Ru(0001) (clean surface), reaction Ru(PhEt)(Et-chd) → Ru(PhEt)* + Et-chd* (Ru(PhEt)(Et-chd) = (1-ethyl-1,4-cyclohexadiene)(ethylbenzene)ruthenium) at a full inhibitor layer of aniline (bound by aniline → C6H6N* + ½ H2; 1.9 per nm²), less one molecule per cell,, 1.57 nm² cell | rev-vdW-DF2//r2SCAN+rVV10 (remark: not checked against measurements; from a constrained structure, not a true saddle) | ΔE_TS (vs. separated reactants): -0.67 eV | transition-state energy relative to the adsorbed state: 1.83 eV | change in transition-state energy due to the inhibitor (inhibited − uninhibited, most favorable site on each): 0.99 eV
amorphous SiO2 with 4.1 OH per nm², reaction O-H* + HfCpCl3 → O-Hf(C5H5)Cl2* + HCl (HfCpCl3 = trichloro(cyclopentadienyl)hafnium) at a full inhibitor layer of bis(dimethylamino)dimethylsilane (bound by SiMe2(NMe2)2 + H* → SiC4H12N* + C2H7N; 2.1 per nm²), 1.45 nm² cell | HSE06-D3(BJ)//r2SCAN+rVV10 (remark: not checked against measurements; one patch of a glass that a learned potential made; the slab has a lower form) | ΔE_TS (vs. separated reactants): 0.33 eV | transition-state energy relative to the adsorbed state: 1.20 eV | change in transition-state energy due to the inhibitor (inhibited − uninhibited, most favorable site on each): 0.83 eV | reaction energy from the separated reactants to the adsorbed products: 0.31 eV | overall energy change of reaction from isolated reactants to isolated products: 0.38 eV
amorphous Si3N4, surface groups: 4.3 NH2/nm² + 4.3 NH/nm², reaction N-H* + HfCp2Me2 → N-Hf(C5H5)2Me* + CH4 (HfCp2Me2 = bis(cyclopentadienyl)dimethylhafnium) at a full inhibitor layer of acetic acid (bound by AcOH + NH2* → C2H3O2* + NH3; 4.3 per nm²), 1.16 nm² cell | ωB97M-V//r2SCAN+rVV10 (remark: not checked against measurements; from a constrained structure, not a true saddle; its edge-sharing tetrahedra may be unusually reactive; one patch of a glass that a learned potential made; the slab has a lower form) | ΔE_TS (vs. separated reactants): 0.84 eV | transition-state energy relative to the adsorbed state: 1.84 eV | change in transition-state energy due to the inhibitor (inhibited − uninhibited, most favorable site on each): 0.70 eV
bare Cu(111), reaction Ru(EtCp)2 → C14H17Ru* + H* (by C-H scission; Ru(EtCp)2 = bis(ethylcyclopentadienyl)ruthenium) at a full inhibitor layer of HCOOH (bound by HCOOH → CHO2* + ½ H2; 6.7 per nm²), less one molecule per cell,, 1.48 nm² cell | optB88-vdW//r2SCAN+rVV10 (remark: not checked against measurements; an unconfirmed saddle) | ΔE_TS (vs. separated reactants): 0.88 eV | transition-state energy relative to the adsorbed state: 2.03 eV | change in transition-state energy due to the inhibitor (inhibited − uninhibited, most favorable site on each): 0.70 eV
amorphous Al2O3 surface with an OH density of 7.2 nm⁻², reaction O-H* + Hf(NMe2)4 → O-Hf(NMe2)3* + HNMe2 (Hf(NMe2)4 = tetrakis(dimethylamido)hafnium) at a full inhibitor layer of ethanol (bound by EtOH + OH* → C2H5O* + H2O; 5.4 per nm²), less one molecule per cell,, 1.11 nm² cell | rev-vdW-DF2//r2SCAN+rVV10 (remark: not checked against measurements; from a constrained structure, not a true saddle; one patch of a glass that a learned potential made; the slab has a lower form) | ΔE_TS (vs. separated reactants): 0.73 eV | transition-state energy relative to the adsorbed state: 1.50 eV
amorphous HfO2 surface with an OH density of 6.7 nm⁻², reaction O-H* + HfCl4 → O-HfCl3* + HCl at a full inhibitor layer of butylphosphonic acid (bound by BuPO3H2 + OH* → PC4H10O3* + H2O; 3.3 per nm²), 1.19 nm² cell | HSE06-D3(BJ)//r2SCAN+rVV10 (remark: not checked against measurements; one patch of a glass that a learned potential made; the top may be a constrained point on the way into the layer) | ΔE_TS (vs. separated reactants): -0.44 eV | transition-state energy relative to the adsorbed state: 0.92 eV | change in transition-state energy due to the inhibitor (inhibited − uninhibited, most favorable site on each): 1.32 eV
bare W(110), reaction Hf(NMe2)4 → Hf(NMe2)3* + NMe2* (Hf(NMe2)4 = tetrakis(dimethylamido)hafnium) at a full inhibitor layer of 1-hexyne (bound by BuCCH → C6H9* + ½ H2; 5.4 per nm²), less one molecule per cell,, 1.48 nm² cell | optB88-vdW//r2SCAN+rVV10 (remark: not checked against measurements; from a constrained structure, not a true saddle) | ΔE_TS (vs. separated reactants): 3.94 eV | transition-state energy relative to the adsorbed state: 4.70 eV | change in transition-state energy due to the inhibitor (inhibited − uninhibited, most favorable site on each): 6.90 eV
non-crystalline Ta2O5, reaction Ta-O + HF → Ta-F + H-O of one molecule with one Ta-O bond, at one 2.06 Å bond picked for a low transition state, with the attacked Ta bonded to 5 O, and the leaving O to 2 Ta at an angle of 139° to the bond | r2SCAN on r2SCAN+rVV10 geometries (remark: barely checked against measurements; a learned potential made the glass; probably about 0.2 eV too low, to judge by coupled cluster on molecules; the search is unsure in glasses with a metal; the attacked bond doesn't fully break) | transition-state energy relative to the gas-phase molecule and pristine glass: -0.20 eV
clean TiN(100) surface, reaction RuCp2 → C10H9Ru* + H* (by C-H scission, with the H going to the surface's N; RuCp2 = bis(cyclopentadienyl)ruthenium) at a full inhibitor layer of butanethiol (bound by BuSH → C4H9S* + ½ H2; 5.6 per nm²), 1.78 nm² cell | rev-vdW-DF2//r2SCAN+rVV10 (remark: not checked against measurements; from a constrained structure, not a true saddle; the inhibitors move aside, over an unknown barrier; the reference layer relaxed to a lower form) | ΔE_TS (vs. separated reactants): 6.41 eV | transition-state energy relative to the adsorbed state: 6.80 eV | change in transition-state energy due to the inhibitor (inhibited − uninhibited, most favorable site on each): 5.99 eV